First-principles data

Crystal & System & Theory & Remark & Activation barrier relative to the adsorbed reactants [eV] & ΔETS vs. isolated reactants [eV] & Reverse barrier from the adsorbed products [eV] & Overall barrier height (greatest energy of any state above any preceding one, desorption steps included) [eV] \\
\hline
α-cristobalite SiO2(101) with 4.9 OCH3 per nm² & etch step (*O)3Si(OCH3) + HF(g) + H2O(g) → (*O)3SiF + CH3OH(g) + H2O(g) (HF replacing OCH3, with H2O as the proton's relay), 1.63 nm² cell & rev-vdW-DF2//r2SCAN+rVV10 & r2SCAN+rVV10 missed its lab check on barriers & 0.87 & -0.24 & 0.01 & 0.99 \\